First-principles data

Q: What does PBEsol on r²SCAN geometries give for Ag solute in Si2 Ti1 (space group No. 70) (rich limits set by the pure elements or spontaneous vacancies, ignoring other compounds) (remark: the same calculation in r2SCAN missed its lab check; this route is in doubt)?
A: The equilibrium activation energy Q for diffusion via Ti vacancies in the Ti-rich limit, measured from its lowest-energy site is 9.92 eV and the activation energy for Ti-vacancy-mediated diffusion at equilibrium under Si-rich conditions, referenced to the most stable site is 5.94 eV.

Task: estimate the optB86b-vdW on r²SCAN geometries result for Mo solute in N1 Ti1 (space group No. 225) (rich limits set by the pure elements or spontaneous vacancies, ignoring other compounds) (remark: the same calculation in r2SCAN missed its lab check).
Answer: equilibrium activation energy Q for diffusion via Ti vacancies in the Ti-rich limit, measured from its lowest-energy site 6.65 eV and activation energy for Ti-vacancy-mediated diffusion at equilibrium under N-rich conditions, referenced to the most stable site 4.13 eV

Task: estimate the optB86b-vdW on r²SCAN geometries result for Si solute in C1 Ti1 (space group No. 225) (rich limits set by the pure elements or spontaneous vacancies, ignoring other compounds) (remark: the same calculation in r2SCAN missed its lab check; this route is in doubt).
Answer: equilibrium activation energy Q for diffusion via Ti vacancies in the Ti-rich limit, measured from its lowest-energy site 9.86 eV and activation energy for Ti-vacancy-mediated diffusion at equilibrium under C-rich conditions, referenced to the most stable site 8.17 eV

Task: estimate the r²SCAN result for Li solute in N1 Ti2 (space group No. 136) (rich limits set by the pure elements or spontaneous vacancies, ignoring other compounds) (remark: this method missed its lab check).
Answer: equilibrium activation energy Q for diffusion via Ti vacancies in the Ti-rich limit, measured from its lowest-energy site 5.95 eV and activation energy for Ti-vacancy-mediated diffusion at equilibrium under N-rich conditions, referenced to the most stable site 3.74 eV

Task: estimate the optB86b-vdW on r²SCAN geometries result for Pt solute in Si3 Ti5 (space group No. 193) (rich limits set by the pure elements or spontaneous vacancies, ignoring other compounds) (remark: the same calculation in r2SCAN missed its lab check; a lower electronic state may exist; this route is in doubt).
Answer: equilibrium activation energy Q for diffusion via Ti vacancies in the Ti-rich limit, measured from its lowest-energy site 7.03 eV and activation energy for Ti-vacancy-mediated diffusion at equilibrium under Si-rich conditions, referenced to the most stable site 3.80 eV

Q: What does r²SCAN give for dissolved Ag in TiB2 (space group P6/mmm) (rich limits set by the pure elements or spontaneous vacancies, ignoring other compounds) (remark: this method missed its lab check; may not be converged with the cell's size; this route is in doubt)?
A: The equilibrium activation energy Q for diffusion via Ti vacancies in the Ti-rich limit, measured from its lowest-energy site is 11.44 eV and the activation energy for Ti-vacancy-mediated diffusion at equilibrium under B-rich conditions, referenced to the most stable site is 6.90 eV.

Q: What does optB86b-vdW on r²SCAN geometries give for W solute in Ru1 Ti1 (space group No. 221) (rich limits set by the pure elements or spontaneous vacancies, ignoring other compounds) (remark: the same calculation in r2SCAN missed its lab check)?
A: The activation energy for Ti-vacancy-mediated diffusion at equilibrium under Ru-rich conditions, referenced to the most stable site is 5.31 eV and the equilibrium activation energy Q for diffusion via Ti vacancies in the Ti-rich limit, measured from its lowest-energy site is 8.92 eV.